Calculated properties

β-Si3N4(0001) with 6.0 NH2 and 6.0 NH per nm², band of the Si-N stretch of NH2 bonded to Si (mixed with the motion of the slab's own bonds; 5 modes per cell) at the reacting site before the step Mo(CO)6 → Mo(CO)5* + CO, 1.5 nm² cell / PBEsol (remark: such values missed their lab check in r2SCAN+rVV10) / intensity-weighted centroid of the harmonic frequencies: 824 1/cm
H-saturated Si0.5Ge0.5(100)-(2×1) with one H per dimerized surface atom, band of the umbrella of CH3 bonded to C (3 modes per cell) at the reacting site after the step Si-H* + Hf(NEtMe)4 → Si-Hf(NEtMe)3* + HNEtMe, 1.2 nm² cell / r2SCAN+rVV10 (remark: one random arrangement of the alloy; the product may have lower forms) / intensity-weighted centroid of the harmonic frequencies: 1383 1/cm
hydroxylated α-Al2O3(0001), with 15.3 bridging OH per nm², band of the O-H stretch of weakly hydrogen-bonded OH bonded to two Al (3 modes per cell) at the reacting site after the step O-H* + HfI4 → O-HfI3* + HI, 1.4 nm² cell / PBEsol (remark: such values missed their lab check in r2SCAN+rVV10; the product may have lower forms) / intensity-weighted centroid of the harmonic frequencies: 3591 1/cm
hydroxylated (101) face of α-cristobalite SiO2 with 4.9 OH nm⁻² present as single silanols, band of the bend of OH bonded to Si (mixed with the Si-O stretch of OH bonded to Si; motion of the slab's own bonds; the lower in wavenumber of 2 such; 4 modes per cell) at the reacting site before the step Ge-O-H* + HfCl4 → Ge-O-HfCl3* + HCl (earlier: GeCl4 binds at O-H and loses Cl as HCl, then H2O replaces the grafted group's Cl with OH, releasing HCl (three times)), 1.6 nm² cell / PBEsol (remark: such values missed their lab check in r2SCAN+rVV10) / intensity-weighted centroid of the harmonic frequencies: 978 1/cm
amorphous HfO2 surface carrying 6.7 × 10¹⁴ OH/cm², band of the symmetric Mo-O stretch of O bonded to Hf and Mo (mixed with the bend of OH bonded to two Hf; 2 modes per cell) at the reacting site after the step O-H* + MoO2Cl2 → O-MoO2Cl* + HCl, 1.2 nm² cell / PBEsol (remark: such values missed their lab check in r2SCAN+rVV10; one small patch, and a learned potential made the glass; the product may have lower forms) / intensity-weighted centroid of the harmonic frequencies: 870 1/cm
clean p(2×2)-reconstructed Ge(100) surface with asymmetric dimers, band of the Mo-Ge stretch of Ge bonded to three Ge and Mo (mixed with the motion of the slab's own bonds; one mode per cell) at the reacting site after the step MoO2Cl* → MoO2* + Cl* (earlier: MoO2Cl2 dissociates at its bond to Cl), 1.3 nm² cell / r2SCAN+rVV10 (remark: the product may have lower forms) / harmonic vibrational frequency: 320 1/cm
otherwise H-covered Si(001)-2×1, band of the antisymmetric Si-H stretch of SiH3 bonded to C (mixed with the antisymmetric Si-H stretch of SiH3 bonded to Si; one mode per cell) at the reacting site after the step Si2H6(g) → SiH3* + SiH3* (at the two atoms of one dimer (bare Si and bare C)), 2.4 nm² cell / rev-vdW-DF2 (remark: the product may have lower forms) / harmonic vibrational frequency: 2151 1/cm
GaN (gallium(III) nitride), Cd substituting for Ga neighboring interstitial F, charge -1, C1 but nearly Cs symmetry, local vibrational mode: the 7th highest of 8, in a phonon gap / r2SCAN (remark: its lab check passed, but had no case like this) / harmonic frequency: 398 1/cm / mode wavenumber in the harmonic approximation (one N 2.27 Å from the defect's F labelled as ¹⁵N rather than ¹⁴N): 392 1/cm
amorphous InGaZnO4 surface carrying 6.9 × 10¹⁴ OH/cm², band of the Ga-O stretch of OH bonded to Ga (one mode per cell) at the reacting site before the step O-H* + O-SiH2(NEt2)* → (O)2SiH2* + HNEt2 (earlier: SiH2(NEt2)2 binds at O-H and loses NEt2 as HNEt2), 1.2 nm² cell / PBEsol (remark: such values missed their lab check in r2SCAN+rVV10; one small patch, and a learned potential made the glass) / harmonic vibrational frequency: 587 1/cm
bare Rh(111), band of the C-H stretch of CH bonded to two C and Co (5 modes per cell) at the reacting site after the step CoCp(CO)2 → Co(C5H5)(CO)* + CO*, 1.0 nm² cell / rev-vdW-DF2 (remark: such values missed their lab check in r2SCAN+rVV10; the product may have lower forms) / intensity-weighted centroid of the harmonic frequencies: 3142 1/cm
monoclinic gallium(III) oxide, Li substituting for Ga neighboring N substituting for O, charge +3, at a 4-fold site of Ga and a 3-fold site of O, C1 symmetry, local vibrational mode: the 2nd highest of 3, mainly a stretch of O-N / PBEsol at r2SCAN's lattice (remark: its lab check passed, but had no case like this) / harmonic frequency: 1258 1/cm
4H-SiC (P63mc), P on Si's site next to interstitial O, 4H polytype, charge -1, Cs symmetry, local vibrational mode: the 2nd highest of 5, mostly of atoms other than the defect's O and P, in a phonon gap / r2SCAN (remark: its lab check passed, but had no case like this) / harmonic frequency: 681 1/cm / ¹⁸O-labelled mode wavenumber in the harmonic approximation (label replacing the ¹⁶O of the defect): 679 1/cm / harmonic mode frequency, ¹²C/¹³C substitution at one C atom near the defect: 674 1/cm